Computed values

At the DFT-r2SCAN level, Ac3Pt8Au [R3m] shows an average volume per atom of 20.3 Å³/atom.

According to an independent-particle absorption spectrum (r2SCAN, shifted to HSE06's gap), SrBi4Ti4O15 [I4/mmm] has a theoretical blueshift of the optical absorption onset from the electronic band gap of 1.02 eV, a birefringence at 589 nm of 0.059 and a 589 nm refractive index of 2.54.

According to DFT-r2SCAN, MgMn6O12 [Cc] has an average volume per atom of 10.2 Å³/atom.

At the DFT-r2SCAN level, Fe5Ni3 [P4/mmm] shows a ratio of the two largest principal plasma energies (smaller/larger) of 1, a solar absorptance of a flat surface of 36 %, a visible light transmittance of a film 10 nm thick of 19 %, a plasmonic FOM (−Re ε/Im ε) at 633 nm of 0.06, a reflectivity R(λ = 633 nm) of 57 % and a ΔR between polarizations at 633 nm of 5 points.

At the DFT-r2SCAN level, the (0001) surface of Th2PbC [R-3m] shows a surface formation energy of 1.24 J m⁻².

According to linear response in r2SCAN, ordered Ga0.25Al0.75 [Pm-3m] has a λ of 0.534.

At the the Boltzmann equation for a metal (on r2SCAN's electron-phonon coupling, with PBEsol's spin-orbit correction) level, Th3Cd2C [Cmmm] shows a r2SCAN electron mean free path at room temperature, including any spin-orbit correction of 3.7 nm, a r2SCAN electron-phonon resistivity at room temperature, SOC-corrected where applicable of 62.70 μΩ cm, a ρ(300 K) for 8 nm × 8 nm wire (r2SCAN, SOC-corrected where applicable) of 57.5 μΩ cm, a Drude scattering time τ at room temperature of 7.56 fs, a maximum-to-minimum directional resistivity ratio from r2SCAN with any spin-orbit coupling correction of 1.89 and a r2SCAN electron-phonon resistivity at room temperature in the lowest-resistivity direction, including any SOC correction of 46.85 μΩ cm.

At the anisotropic Eliashberg theory in r2SCAN level, Mg2TiIn4 [I4/mmm] shows a r2SCAN superconducting critical temperature from the anisotropic Eliashberg equations with any spin–orbit coupling (SOC) correction applied of 0.0 K.

According to DFT-HSE06, In2HfO5 [Pnma] has a phonon thermal conductivity along a at room temperature from the BTE with HSE06 force constants of 2.90 W/mK, a b-axis lattice thermal conductivity at room temperature (HSE06, phonon BTE) of 2.70 W/mK, a phonon thermal conductivity along c at room temperature from Boltzmann transport calculations with the HSE06 hybrid functional of 2.05 W/mK, a phonon MFP at 50% of cumulative κ_L at room temperature from the HSE06 Boltzmann transport equation of 15.0 nm, an isotropic average of κ_l at room temperature in the absence of isotopic disorder (HSE06 Boltzmann transport calculation) of 2.56 W/mK and a HSE06-BTE ratio of four-phonon to total scattering for heat-conducting modes at room temperature of 8.3 %.

According to derived from AMSET without the carriers' screening of phonons (r2SCAN's bands fitted to HSE06's, with spin-orbit coupling), and from the phonons' Boltzmann equation (r2SCAN), ordered In0.125Al0.875As [F-43m] has a maximum n-type thermoelectric figure of merit at 600 K (κ_L scaled from 300 K) of 0.101.

At the r2SCAN+rVV10 level, Ni3Bi2Se2 [C2/m] shows an unscreened plasma frequency along a of 3.94 eV, a plasma frequency for light polarized along b of 3.66 eV, an ω_p (E ∥ c) of 3.70 eV and an intraband plasma frequency maximised over crystal directions of 3.97 eV.

According to DFT-r2SCAN, Hg2GeSe4 [I-4] has an enthalpy of formation of -0.29 eV per atom.

According to r2SCANh, Sr2GaSbO6 [I4/m] has a theoretical E_g^dir of 3.22 eV, a calculated density of 6.36 g/cm3 and a decomposition energy ΔE_d (compound minus competing phases) of -17 meV atom⁻¹. Experimentally, Sr2GaSbO6 (I4/m) has a density of 6.22 g/cm³ (tetragonal).

According to r2SCAN, intrinsic part, bands filled at 300 K, Hf5Bi4 [P63/mcm] has an intrinsic spin Hall conductivity calculated with r²SCAN of -897 ħ/e S/cm and a r²SCAN intrinsic SHC for a spin current polarized along its flow direction of 103 ħ/e S/cm.

According to DFT-r2SCAN, MnPdO4 [Fdd2] has a calculated density of 6.37 g/cm3 and an atomization energy per atom of 4.32 eV per atom.

According to Boltzmann equation in r2SCAN+rVV10, ZnGeAsP [I212121] has an off-diagonal share of the lattice thermal conductivity at room temperature from r2SCAN Boltzmann transport of 0.00 %, a max-to-min anisotropy ratio of the phonon thermal conductivity at room temperature from r²SCAN BTE calculations of 1.09, a lowest principal lattice thermal conductivity at room temperature from the phonon Boltzmann equation with r2SCAN force constants of 22.35 W/mK, a mean phonon Γ/ω at room temperature (r2SCAN BTE) of 0.70 % and a BTE-calculated mean phonon thermal conductivity κ_ph at room temperature using the r²SCAN functional of 23.21 W/mK.